| compound | space group | system | theory | result |
|---|---|---|---|---|
| CaTiF5 | No. 15 | (11-2) surface plane | DFT (r2SCAN) | surface energy per unit area 0.51 J/m2 |
| Li2SiO3 | No. 36 | (100) surface plane | r2SCAN+rVV10 | VBM depth below vacuum 6.17 eV |